First-principles data

compound, space group, theory, result
Ca2CuB, R3m, r2SCAN, volume 23 Å³/atom
K2ThSnS4, "P2/m, No. 10", HISS+SOC, calculated band gap 2.1 eV